We ran PBEsol+SOC on U3Fe2Si7 in P2/m and found that its average DOS within approximately ±0.4 eV of the Fermi level is 1.408 states/eV per atom, its maximum atom-resolved spin moment is 1.185 Bohr magnetons and its magnitude of the largest atomic orbital magnetic moment is 1.766 Bohr magnetons.

We ran WC on Ba2Pd3In in R-3m and found that its average DOS within approximately ±0.4 eV of the Fermi level is 0.595 states/eV per atom.

When Rh3Pt in Pm-3m is calculated with r²SCAN, the average DOS within approximately ±0.4 eV of the Fermi level is 1.457 states/eV per atom.

We ran HSE06 on neutral P on the Rh site (PRh) in MoRhP in Pnma (supercell of 24 atoms) and found that its average DOS within approximately ±0.4 eV of the Fermi level is 0.362 states/eV per atom.

We ran LDA on F incorporated on the S sublattice (FS) (next to 6 Hf) in HfZrCS in P-6m2 (1 out of 8) and found that its average DOS within approximately ±0.4 eV of the Fermi level is 0.292 states/eV per atom.

We ran HSE06 on a neutral vacant Ca site (VCa) (15-fold site) in Ca2GaAl2 in C2/m (supercell of 30 atoms) and found that its average DOS within approximately ±0.4 eV of the Fermi level is 0.393 states/eV per atom.

When Pd incorporated on the Ru sublattice (PdRu) in YRuSi in P4/nmm (1 out of 8) is calculated with optB86b-vdW, the average DOS within approximately ±0.4 eV of the Fermi level is 0.620 states/eV per atom.

When a neutral vacant Ca site (Va_Ca) in CaVB4 in P6/mmm (supercell of 24 atoms) is calculated with vdW-DF-C09, the average DOS within approximately ±0.4 eV of the Fermi level is 0.274 states/eV per atom.

We ran HSE06 on Ga incorporated on the Ge sublattice (GaGe) in NbNiGe in I4/mmm (1 out of 10) and found that its average DOS within approximately ±0.4 eV of the Fermi level is 0.480 states/eV per atom.

We ran PBEsol on Sr incorporated on the Ca sublattice (SrCa) in Ca2In8Sn in Cmmm (1 out of 6) and found that its average DOS within approximately ±0.4 eV of the Fermi level is 0.493 states/eV per atom.

We ran AM05 on Sn incorporated on the Si sublattice (SnSi) in WTi2C2Si in P63/mmc (1 out of 8) and found that its average DOS within approximately ±0.4 eV of the Fermi level is 0.483 states/eV per atom.

We ran LDA on Al incorporated on the Si sublattice (AlSi) (site 5 of 5) in Sn5Ge2Si5 in P3m1 (1 out of 15) and found that its average DOS within approximately ±0.4 eV of the Fermi level is 0.091 states/eV per atom.